Ta4WSe10 (Cm) by r2SCAN+rVV10 -> net spin moment (with spin-orbit coupling) 1.66 μB per formula unit
C40H28CuN2O6 (P-1) by r2SCAN+rVV10 -> electron density of states mass 12 m_e, effective density of conduction states at 300 K 1e+21 per cm³, distance to the next conduction band of its spin 0.06 eV, distance to the conduction bottom of the other spin 0.07 eV, hole density of states mass 8.0 m_e, effective density of valence states at 300 K 5.7e+20 per cm³
KLiAg2Cl6 (P1) by r2SCAN+rVV10 -> states at the Fermi level per eV per atom of its element (Ag 4d) 0.16, states at the Fermi level per eV per atom of its element (Cl 3p) 0.10
Co2TeO3 (C2/c) by r2SCAN+U -> elastic constant (C11) 232 GPa, elastic constant (C12) 70.7 GPa, elastic constant (C13) 66.5 GPa, elastic constant (C22) 76.5 GPa, elastic constant (C23) 23.2 GPa, elastic constant (C33) 53.2 GPa
ScZrCo10 (Pmmm) by r2SCAN -> site moments (Sc) -0.38 μB, site moments (Zr) -0.42 μB
Ca8RhAg2 (C2/m) by r2SCAN -> mean Bader charge (Ca) 1.14 e, mean Bader charge (Rh) -3.69 e, mean Bader charge (Ag) -2.70 e
Pd5AgZn6 (Cmmm) by r2SCAN -> resistivity times mean free path along worst axis 15.5 ×10⁻¹⁶ Ω m²
BaNiCo2F8 (P-1) by r2SCAN+U -> energy above hull 107 meV/atom, density 4.56 g/cm³
Tl3Ac2NpS6 (C2/m) by HSE06 -> calculated band gap 2.31 eV
Y3ScAs4 (Cmmm) by r2SCAN -> absorption of a small sphere in water (400 to 700 nm) 12 μm²/μm³, absorption of a small sphere in water (700 to 1350 nm) 3.7 μm²/μm³
LaNi3Au2 (P6/mmm) by r2SCAN -> quadrupole coupling size (Ni) 10.1 MHz, highest NQR line (Ni) 5.33 MHz
Mo5Ge3C (P63/mcm) by r2SCAN -> resistivity times mean free path along worst axis 23.3 ×10⁻¹⁶ Ω m²